With r2SCAN, we obtain for a neutral Co vacancy (site 2 of 2) in TaCo2 (R-3m) (under +1% of biaxial strain in the (111) plane, 24-atom cell, Co-rich) (remark: doubtful) a formation energy of 2.32 eV. With RPBE, we obtain for zinc silicon nitride(11-20) surface (R-3m, rhombohedral) (slab thickness = 7.1 Å) a conduction band minimum below the vacuum level of 3.75 eV. Calculations on a neutral nitrogen interstitial in tungsten hemiboride (I4/mcm, tetragonal) (-2% biaxial (001) strain, 24-atom supercell, B-rich conditions) with WC (remark: doubtful: it includes the strain energy of another functional's geometry) yield a formation energy of 1.75 eV. Calculations on TiWAl6 (C2/m) with MACE-MPA-0 (machine-learned potential) yield a G_VRH of 95.07 GPa and an E_Hill of 234.8 GPa. With r²SCAN+D3(BJ)-ATM, we obtain for K2TiF6 (P-3m1) (remark: doubtful: it includes the strain energy of another functional's geometry) a ΔE_f of -3.56 eV per atom. With HSE06@PBE, we obtain for a nanosheet of GaInSeTe (R3m, rhombohedral) (4-layer) a calculated energy band gap of 0.63 eV. With PET-OMat-S (machine-learned potential), we obtain for CoIrNi2Pt4Si8 (Cm, monoclinic) a bulk modulus of 181 GPa. With PET-OMat-S (machine-learned potential), we obtain for Sr2Ca2InBi (Pmm2) a volume per atom of 37.8 Å^3/atom. Calculations on a sheet of HfZrSSe2Te with rev-vdW-DF2 yield a mixing energy relative to isostructural Hf2SSe2Te and Zr2SSe2Te sheets of 0.116 meV per atom. With PBEsol, we obtain for VMo3N4 (P-3m1) a cell parameter a of 2.812 Å and a cell length c of 11.06 Å. Calculations on MnNi2Si (Fm-3m, cubic) with PBEsol yield a cell parameter a of 5.620 Å. With LDA, we obtain for rutile germanium oxide(100) surface (P42/mnm, tetragonal) (slab thickness = 11.1 Å) a conduction band minimum below the vacuum level of 6.53 eV. Calculations on α-Bi2O5Se (Aem2, orthorhombic) with HSE06@PBE yield a calculated largest gap near E_F of 3.942 eV and a calculated energy gap between occupied and unoccupied states of 3.942 eV. Calculations on t-lanthanum orthovanadate(110) surface (slab thickness = 5.3 Å) with LDA (remark: doubtful: it includes the strain energy of another functional's geometry) yield a γ_surf of 0.85 J m⁻². With revPBE, we obtain for FNiV(11-20) surface (R3m, rhombohedral) (slab thickness = 6.6 Å) a vacuum work function of 3.76 eV. With PBE, we obtain for a neutral arsenic-site vacancy (3-fold site) in As3B2Ga (Cm, monoclinic) (30-atom simulation cell, with respect to the elemental phases) a formation energy of 2.08 eV. Calculations on a neutral silicon-site vacancy (site 2 of 3) in GeSi4Sn3 (P2, monoclinic) (simulation box of 32 atoms) with PBE yield a DOS within ~0.4 eV of E_F of 0.242 states/eV per atom. When HfN (Fm-3m) is measured, a = 4.512 Å (cubic, 298 K, X-ray diffraction) and the density is 14 g/cm³ (theoretical density). Calculations on delta-hafnium mononitride with PBE yield a cell parameter a of 4.542 Å, a mass density of 13.64 g/cc, a mean NN distance of 2.271 Å and a shortest nearest-neighbor distance of 2.271 Å. Calculations on a (111)-oriented slab of AlSc3 (thickness of about 10 Å, with substitution of the outermost Sc by Zr) with PBEsol yield a vacuum work function of 4.09 eV. Calculations on InO3Sc (R3c, rhombohedral) with PBEsol yield a cell parameter a of 5.400 Å, a cell length c of 14.41 Å, a mass density of 5.689 g/cc, a mean NN distance of 2.072 Å and a shortest nearest-neighbor distance of 2.059 Å. Calculations on the (100) surface of TiNiSi2 (Pmn21) (7.6 Å film) with PBE yield a DOS within ~0.2 eV of E_F of 0.465 states/eV per atom. With PBEsol, we obtain for CrFeTe2(10-10) surface (P-3m1, trigonal) (slab thickness = 3.5 Å) a mean NN distance of 2.628 Å, a slab thickness between the outermost nuclei of 2.313 Å and a shortest nearest-neighbor distance of 2.616 Å. Calculations on silicon incorporated on the gallium sublattice (site 3 of 5) in AlGa5N6 (Cm, monoclinic) (1 out of 15) with PBE yield a calculated energy gap between occupied and unoccupied states of 0.000 eV. With HSE06+D3(BJ), we obtain for Al2As4In3Sb (Cm, monoclinic) a calculated energy band gap of 1.17 eV.